DFT results

PBE run on low-cristobalite AlPO4 (C2221) finished: theoretical Eg = 5.52 eV; vs expt.: AlPO4 (phase not stated): optical gap 8.1 eV
HSE06@PBE run on orthorhombic Zn3S2Se (Imm2, No. 44), (100) face, t_film = 5.7 Å finished: theoretical Eg = 3.32 eV
PBE run on zincblende cadmium oxide, (110) face, t_film = 3.6 Å finished: conduction band minimum below the vacuum level = 4.68 eV
PBEsol run on cubic Bi2Au (Fm-3m, No. 225), (111) face, t_film = 16.4 Å (remark: doubtful: it includes the strain energy of another functional's geometry) finished: surface energy γ = 0.57 J/m^2
PET-MAD-S 1.6+D3(BJ) (machine-learned potential) run on rhombohedral BiAgPCl (R3m, No. 160), 2D form, 3L finished: cleavage energy Ecl = 0.94 J/m^2
PBEsol run on GaAlCl6, lead replacing gallium in a sheet, on 1 of 4 sublattice sites finished: conduction band minimum below the vacuum level = 6.56 eV
LDA run on delta1-molybdenum mononitride, (11-20) face, t_film = 5.7 Å finished: DOS near EF (about ±0.2 eV) = 0.499 states/eV per atom
r2SCAN run on rocksalt niobium carbide, (001) face, t_film = 11.1 Å finished: DOS near EF (about ±0.2 eV) = 0.342 states/eV per atom
HSE06@PBE run on alpha-quartz germanium dioxide finished: theoretical Eg = 4.86 eV; vs expt.: band gap 6.6 eV (hexagonal, quartz type)
PBE run on monoclinic Ti2HfZrN4 (C2/m, No. 12) finished: V/N = 10.8 Å^3/atom
HSE06@PBE run on tetragonal Zn2CdTe3 (I-4m2, No. 119), (100) face, t_film = 8.8 Å finished: conduction band minimum below the vacuum level = 3.20 eV
PBE run on GaSb (gallium antimonide) finished: V/N = 30.0 Å^3/atom
PBE run on Sb4AsTe4Br, 2D form (remark: doubtful) finished: conduction band minimum below the vacuum level = 4.53 eV
HSE03 run on LuYCl6, sulfur replacing chlorine in a sheet, on 1 of 24 sublattice sites finished: conduction band minimum below the vacuum level = 5.94 eV
PBE run on trigonal Al3Cu2 (P-3m1, No. 164), at a (0001) biaxial strain of +1.6% finished: DOS near EF (about ±0.4 eV) = 0.295 states/eV per atom
PET-OMAD-S (machine-learned potential) run on monoclinic GaBAl2N2P2 (Pm, No. 6) finished: Hill shear modulus = 73.82 GPa, Young's modulus E in the Hill approximation = 187.9 GPa, maximum zone-centre vibrational frequency of the computational cell = 824.5 cm^-1, GaAlNP–BAlNP mixing energy (Pmc21 endmembers as reference) = 36.11 meV/atom, ν_VRH = 0.273, estimated Vickers hardness (empirical correlation) = 11.15 GPa
PBE run on tetragonal InTlCu2Se4 (I-4, No. 82), platinum replacing copper (site 2 of 2), on 1 of 8 sublattice sites finished: lattice parameter a = 5.919 Å, unit-cell parameter c = 12.06 Å, avg. dopant–NN distance (4 neighbors) = 2.473 Å, per-atom volume change ΔV/V0 = 1.093 %
PBEsol run on hexagonal nickel(II) telluride, (10-10) face, t_film = 3.4 Å finished: work function Φ = 4.41 eV
SevenNet-l3i5 (machine-learned potential) run on rhombohedral Ni4Pt2Fe (R-3m, No. 166) (remark: without LO-TO splitting) finished: top zone-centre optical mode = 279 cm^-1
PET-OMAD-S (machine-learned potential) run on HfNbC2 (R-3m) finished: ΔHf = -0.86 eV atom⁻¹
MACE-MPA-0 (machine-learned potential) run on trigonal NiCoMn (P3m1, No. 156), (11-20) face, t_film = 4.9 Å finished: surface energy γ = 2.33 J/m^2
PBEsol run on PbZnS2 (Cm) finished: V/N = 24.2 Å^3/atom
PW91 run on InGa5P3As3 (P31m), (10-10) surface, 12.0 Å film finished: conduction band minimum below the vacuum level = 3.94 eV
PBEsol run on InN (indium nitride), (110)-oriented film, around 8 angstroms thick, outermost indium swapped out for scandium (remark: doubtful: the gap is so narrow that the bands may be crossed or inverted) finished: theoretical Eg = 0.05 eV